DFT results

compound	space group	method	calculated lowest direct band-gap energy E_dir [eV]
SnGeSiCO8	Imm2	HSE06	3.873